With mTASK, we obtain for the yttrium cobalt aluminum boride Y<sub>2</sub>Co<sub>6</sub>Al<sub>3</sub>B (P-6m2) (fixed Y<sub>2</sub>Ir<sub>6</sub>Al<sub>3</sub>B cell) a magnetization M of 0.66 Bohr magnetons per atom. Calculations on Zr5NbC5 (C2/m) (+1.5% uniaxial strain along [001], other dimensions held) with HSEsol yield a DOS near E<sub>F</sub> (about ±0.4 eV) of 0.256 states/eV per atom, an energy relative to the unstrained structure of 4.018 meV atom⁻¹ and a σ (uniaxial, tension positive) of 6.350 GPa. With rev-vdW-DF2, we obtain for CTe<sub>2</sub> (Ibam) (initial space group C2/c) (remark: doubtful: it includes the strain energy of another functional's geometry) a relative energy vs. the Ibam polymorph of 2.610 meV atom⁻¹. With PET-OMAD-S (machine-learned potential), we obtain for the zirconium tantalum platinum germanide ZrTa<sub>3</sub>Pt<sub>2</sub>Ge<sub>4</sub> (P1) (P1 configuration, 50% heteroatomic pairs) a transverse wave speed c<sub>T</sub> in a polycrystalline solid of 1.994 km/s and a Θ<sub>D</sub> (elastic) of 262.4 K. Calculations on the W-Mo compound W<sub>3</sub>Mo<sub>4</sub> (Fmm2) (P = 2 GPa) with r²SCAN yield a maximum first-shell Mo–neighbour separation r<sub>max</sub> of 2.736 Å and a relative volume variation of -0.670 %. Calculations on NaLaIn2I6 (R3) (-1.5% uniaxial strain along [0001]) with HSE06 yield a cell volume per atom of 46.1 Å³ per atom. With GAM, we obtain for Li2ZnSiO4 (C2/m) a m<sub>e</sub>* of 0.44 m0. With HSE06, we obtain for Y2MnZrS6 (R3) (+1.6% biaxial strain in the (10-10) plane) a cell volume per atom of 23.3 Å³ per atom. With r²SCAN+D3(BJ), we obtain for C2H7N3O2 (P-1) (-1.2% biaxial strain in the (010) plane) an energy relative to the unstrained structure of 0.215 meV atom⁻¹ and a mean biaxial stress (tension positive) of -0.380 GPa. Calculations on BaCaGeS₄ (P2₁/m, No. 11) (-1% [100] uniaxial strain) with PBEsol yield a cell volume per atom of 24.6 Å³ per atom. With PET-OMAD-S (machine-learned potential), we obtain for the zirconium niobium nitride Zr<sub>4</sub>NbN<sub>4</sub> (I4/m) an isotropic shear modulus μ (Hill approximation) of 102.1 GPa, a VRH Young's modulus of 263.6 GPa, a C11 of 378.3 GPa, a C12 of 158.0 GPa, a C13 of 99.05 GPa and a C33 of 424.6 GPa. Calculations on the Ba-Ca-Rh-In compound BaCaRh<sub>4</sub>In<sub>2</sub> (P2/m) ((001) in-plane biaxial strain of +3.6%) with PBEsol yield a DOS near E<sub>F</sub> (about ±0.2 eV) of 0.762 states/eV per atom, an energy relative to the unstrained structure of 19.45 meV atom⁻¹ and a mean biaxial stress (tension positive) of 3.571 GPa.